hexagonal Ti₂AlC (space group P6₃/mmc), (0001) face, MAX-phase structure, 27.4 Å slab, relaxed in the 1×1 cell, cut between atomic planes 2.28 Å apart, with Ti outermost on one side and Al on the other, on the side cut with Al outermost, for the outermost Al atom | r²SCAN (remark: r2SCAN probably overstates the clean faces' magnetism) | outward displacement from the bulk site -0.06 Å | lateral displacement from the bulk site 0.00 Å | Bader charge -0.40 e | shortest Al-Ti distance 2.839 Å | atomic magnetic moment 0.00 μB
amorphous In-Ga-Zn oxide (In:Ga:Zn = 1:1:2), O atom (bonded to 1 In, 1 Ga and 1 Zn at 1.83 to 2.11 Å), defect-free, quenched sample 8 | r²SCAN with semicore states (remark: such values missed their lab check; a learned potential made the glass) | quadrupole coupling C_Q of ¹⁷O -4.69 MHz
clean Cu(111) surface, Si atom (in SiH2; bonded to 2 H, and to 3 Cu of the surface) of the adsorbed product of the step SiH3* → SiH2* + H* (earlier: SiH4 dissociates at its bond to H), surface coverage 1.14 nm⁻² | RPBE ΔSCF on r²SCAN+rVV10 geometries (remark: not checked against measurements; the product may have lower forms) | core-level Si 2p3/2 binding-energy shift (relative to Si bonded to 4 H in gaseous SiH4, after adding the adsorbate-free surface's work function) -3.25 eV
the gas-phase ligand exchange MoCp2Cl2 + AlCl3 → MoCpCl3 + AlCpCl2 | transition-state theory with Eckart tunneling on ωB97M-V//ωB97X-D3(BJ) (remark: not checked against measurements; one step's saddle wasn't found in DFT; needs a change of spin, so may be far slower; another path, which needs no crossing of spins, may set the rate; the pair may be trapped as a complex) | log10 of the rate constant in cm³ molecule⁻¹ s⁻¹ (100 °C, triplet path, high-pressure limit) -23.3 | log10 of the rate constant in cm³ molecule⁻¹ s⁻¹ (200 °C, triplet path, high-pressure limit) -21.5 | log10 of the rate constant in cm³ molecule⁻¹ s⁻¹ (300 °C, triplet path, high-pressure limit) -20.3 | log10 of the rate constant in cm³ molecule⁻¹ s⁻¹ (400 °C, triplet path, high-pressure limit) -19.4
a single Au adatom on bare RuAl(110), unreacted with the surface | RPBE (remark: the same calculation in r2SCAN+rVV10 missed its lab check) | binding energy against the free atom (positive if bound) 2.68 eV
cubic NiAl (space group Pm3̄m), fully relaxed (112)[111̄] shear deformation | r²SCAN (remark: past the first instability in r2SCAN) | strain energy (at 35% shear strain) 304.7 meV/atom
orthorhombic antipolar ZrO₂ (space group No. 61, Pbca) containing calcium on 6.25% of its cation sites and charge-balancing oxygen vacancies on 3.12% of its O sites, lattice-matched to the polar phase's (111) plane under 0% biaxial strain, own minimum-energy orientation, cation disorder from a single Zr₃₀Ca₂O₆₂ SQS | HSE06 on r²SCAN+rVV10 geometries (remark: not checked against measurements; the polar phase is strongly distorted) | energy relative to the polar Pca21 film -6.9 meV per formula unit
α-Ga2O3 (R-3c) with Mo on 1.56% of the Ga sites (6.5×10²⁰ cm⁻³), periodic array of neutral dopants, at the undoped r2SCAN lattice, no spin-orbit coupling | r²SCAN (remark: not checked against measurements) | shift of the valence band edge on doping (aligned at the host's cores) -0.016 eV | spectral weight kept by the valence band edge 98 % | share of the valence band edge on Mo 0.1 % | spin splitting of the valence band edge (minority minus majority) 0.005 eV | shift of the conduction band edge on doping (aligned at the host's cores) 0.050 eV | spectral weight kept by the conduction band edge 98 %
(101) face of α-cristobalite (SiO₂) bearing 4.9 single silanols (≡Si–OH) per square nanometre, reaction O-GaEt2* + H2O2 → O-GaEt(OEt)* + H2O (oxidant's insertion; following O-H* + GaEt3 → O-GaEt2* + C2H6; the grafted Ga is bonded to one O and one OH of the surface), A_cell = 1.63 nm² | HSE06-D3(BJ)//r²SCAN+rVV10 (remark: not checked against measurements; a higher saddle may lie on the way; the saddle covers only a later part of the step) | activation barrier (from the start of the path) 0.79 eV | transition-state energy (relative to the separated reactants) -3.66 eV | overall barrier (largest rise from any state to a later one, desorption included) 0.85 eV
c-BN, diffusion of interstitial Mo, path: the lowest for long-range travel, charge +2 | GGA-PBEsol (remark: a rival form or path lies close; not checked against measurements) | migration volume (positive if pressure raises the barrier) -3.4 Å³ | slope of the migration barrier with tensile biaxial strain in the (001) plane (minimum over orientations) 74 meV/% | slope of the migration barrier with tensile biaxial strain in the (001) plane (maximum over orientations) 200 meV/% | slope of the migration barrier with tensile strain under uniaxial stress along [110] (minimum over orientations) -24 meV/% | slope of the migration barrier with tensile strain under uniaxial stress along [110] (maximum over orientations) 220 meV/%
the reaction Pt(cod)* + O* → Pt(cyclo[CH2CH2CHCHCH2CHCHCH])* + OH* on Pt(111), cod: 1,5-cyclooctadiene | r²SCAN+rVV10//rev-vdW-DF2 (remark: this method puts whole depositions too far uphill) | reaction energy (each species adsorbed separately) 0.22 eV
clean (110) surface of GaAs, F atom (bonded to Ga of the surface) of the adsorbed product of the step WF6 → WF5* + F*, surface coverage 0.74 nm⁻² | r²SCAN on r²SCAN+rVV10 geometries (remark: the product may have lower forms; less sure, as electrons probably drifted into a level that the hole pulls down) | Bader charge of F (with the core hole, counting its charge) 0.00 e | adsorbate's gain of Bader electrons with the core hole (which overstates the charge transfer) 0.16